DFT results

Formula	Space group	System	Functional	Result
4H-ZnS	P6₃mc, no. 186	point defect Sc(Zn) (site 2 of 2), 1 in every 16 substituted	DSH	calculated highest occupied to lowest unoccupied eigenvalue gap 0.000 eV
kagome-staircase Ni₃V₂O₈	-	point defect Hf(V), 1 in every 4 substituted	LDA	calculated highest occupied to lowest unoccupied eigenvalue gap 0.000 eV
monoclinic Ga₃Al₅As₇Sb	Cm, no. 8	point defect Al(As)⁰ (site 6 of 7), 32-atom simulation cell	HISS	calculated highest occupied to lowest unoccupied eigenvalue gap 0.000 eV; largest on-site spin moment 0.351 Bohr magnetons
Y3Sc2In2N7	R3m	neutral H interstitial, 42-atom cell	r²SCAN0	calculated highest occupied to lowest unoccupied eigenvalue gap 0.000 eV